{"formula": "monoclinic Al4AsSb3", "sg": "Cm", "case": "(010)-plane biaxial strain: +0.75%", "xc": "PBEsol", "computed band gap [eV]": 0.69}
{"formula": "Li3AgCl3Br", "sg": "I4mm", "case": "-1% uniaxial strain along [110]", "xc": "PBE+D3", "atomic volume [Å3/atom]": 19.2}
{"formula": "H4CoO2BrCl", "sg": "Cm", "case": "spins alternating (010) planes", "xc": "AM05", "largest atomic spin magnetic moment [μ_B]": 2.410}
{"formula": "KNaGe7", "sg": "P3m1", "xc": "PBE", "remark": "doubtful", "density of states within about 0.2 eV of the Fermi energy [states/eV per atom]": 0.255}